Computed values

formula; symmetry; functional; remark; ΔE_f [eV atom⁻¹]
wurtzite-stannite Ag2HgSnSe4; -; SCAN; doubtful: it includes the strain energy of another functional's geometry; -0.24
RhPt4Cu7; P-3m1, no. 164; MACE-MPA-0 (machine-learned potential); -; -0.10
Pb3Sn3S2Se4; P-3m1, no. 164; vdW-DF3-opt1; doubtful: it includes the strain energy of another functional's geometry; -0.55
Ag2PbMnCl6; R-3, no. 148; PBEsol; -; -0.83